Simulation summary

[r2SCAN on HSE06 geometries] aluminum nitride, (Hf_Al + S_N) complex, charge +1, spin 1/2, about Cs symmetry, nucleus: S with 3 Al at 2.21 Å and 1 Hf at 2.41 Å, part of the defect, 2.41 Å from the atom with the most spin: CQ(³³S) = 1.88 MHz, site spin magnetisation (Voronoi-cell integration) = 0.082 electrons
[HSE06] α-quartz silica, (S_O + Zr_Si) complex, charge -1, spin 1/2, about C1 symmetry, nucleus: S with 1 Si at 2.02 Å and 1 Zr at 2.47 Å, part of the defect, 2.47 Å from the atom with the most spin: CQ(³³S) = -16.4 MHz, EFG asymmetry (Vxx − Vyy)/Vzz = 0.30, site spin magnetisation (Voronoi-cell integration) = 0.055 electrons, site-projected net spin of p character (PAW sphere) = 0.016 electrons, d-projected spin magnetization within the atom's PAW sphere = 0.007 electrons
[DD-PBE0 on HSE06 geometries] germanium, (In_Ge + S_Ge) complex, at the measured lattice, charge 0, spin 1/2, about C3v symmetry, nucleus: S with 3 Ge at 2.47 to 2.48 Å and 1 In at 2.65 Å, part of the defect, 2.47 Å from the atom with the most spin (remark: the cell is far too small for this state; sensitive to the k-mesh): CQ(³³S) = 11.7 MHz, site spin magnetisation (Voronoi-cell integration) = 0.050 electrons
[r2SCAN on HSE06 geometries] silicon, (S_Si + Niᵢ) complex, charge +1, spin 1/2, about C1 symmetry, nucleus: S with 1 Ni at 2.22 Å and 3 Si at 2.29 to 2.49 Å, part of the defect, 2.22 Å from the atom with the most spin: CQ(³³S) = 19.2 MHz, site spin magnetisation (Voronoi-cell integration) = 0.066 electrons